formula, space group, case, functional, result
wollastonite (CaSiO3), P-1, -, "a photodiode's simulation (drift-diffusion, with HSE06's gap and AMSET on r2SCAN's bands)", bandwidth × quantum efficiency 0.00 GHz; QE (λ = 266 nm) 0.00 %
Pd3AgBi, P2_1/m, (21-1) slab, r2SCAN+rVV10, surface energy σ 1.28 J m⁻²
Sc5SbSe4, Immm, -, "r2SCAN+rVV10, from the Fermi surface", mean plasma energy ħω_p 4.59 eV
ordered MgSe0.8S0.2, Cmc2_1, "temperature: 300, mass of: Mg, mass: 70.0", "Boltzmann equation in r2SCAN, with Mg's mass set to 70", "Tr(κ_ph)/3 at T = 300 K from the phonon Boltzmann equation at the r2SCAN level, with one atomic species assigned a different mass 9.35 W/m·K; lattice thermal conductivity along the most conductive direction at 300 K (BTE, r2SCAN, atomic mass of one element changed) 10.47 W/m·K; lattice thermal conductivity along the least conductive direction at 300 K (BTE, r2SCAN, one element's atomic mass modified) 8.09 W/m·K; lattice thermal conductivity anisotropy κ_max/κ_min at 300 K with one element's mass changed (BTE, r2SCAN) 1.29; r2SCAN BTE isotope-pure κ_ph at T = 300 K, averaged over directions, with one element assigned a different mass 9.76 W/m·K; average phonon linewidth-to-frequency ratio at 300 K from the r2SCAN Boltzmann transport equation with the mass of one element modified 0.94 %"
Pd, -, -, r²SCAN, energy width of the hyperbolic regime 0.00 eV; metric chroma (C*) 2; color coordinate L* 87.3; color coordinate a* 2; b* value 1; lowest principal plasma energy 7.42 eV
Ga2Al4O9, C2/m, -, r2SCANh, calculated energy gap 5.42 eV
CsCl-type NiSi, -, -, r²SCAN, "relative width of the superconducting gap distribution on the Fermi surface in r2SCAN, with any spin-orbit coupling correction 106 %; London magnetic penetration depth of the defect-free crystal (r2SCAN plus any SOC correction) 41 nm; clean-limit coherence length (r2SCAN, with any SOC correction) 1022 nm; electron–phonon coupling constant times mean square phonon energy (r2SCAN, including any spin–orbit correction) 166 meV²; ω_log (r2SCAN, with any SOC correction) 13.5 meV"
La4OsSi, C2/c, -, r²SCAN, volume 29.6 Å^3/atom
brannerite-type MgV2O6, -, -, r²SCAN, optical permittivity ε_opt 4.67; frequency of the lowest-lying optic mode at the zone centre 158 cm-1; highest zone-centre phonon wavenumber with the longitudinal-optical (LO) correction 1014 cm-1
TiMnAs2, P-3m1, (10-10) slab, r²SCAN, surface energy σ 1.07 J m⁻²
V3GaN, Cmcm, -, PBEsol, shear modulus 91 GPa; tensile modulus 238 GPa
Ag6VF12, R-3, (0001) slab, r²SCAN, surface energy σ 0.20 J m⁻²
Zn3BeTe4, I-42m, "temperature: 900, bands: hse06, carriers: electrons, doping: 19", perturbation theory (r2SCAN), electronic contribution to the dielectric constant as entered in AMSET 7.6
Ca4Al2Si2O11, C2, (100) surface, r2SCAN+rVV10, surface energy σ 1.66 J m⁻²
Zr2NiAl3, R-3m, -, PBEsol, K_0 132 GPa
YPt2Al2, I4/mmm, -, r²SCAN, net magnetization 0.00 μB/atom